Simulation summary

The complex formed by substitutional aluminum and substitutional zinc in Si (charge 0, spin 1/2, about Cs symmetry, nucleus: Si with 3 Si at 2.32 to 2.37 Å and 1 Zn at 2.39 Å, with the most spin, mean of 2 alike) was studied in r²SCAN on HSE06 geometries (remark: the cell is far too small for this state; the isotropic part lacks core polarization), where its ²⁹Si a_iso equals -32.5 MHz and its anisotropic ²⁹Si hyperfine constant b (A∥ = a + 2b) equals -13.3 MHz.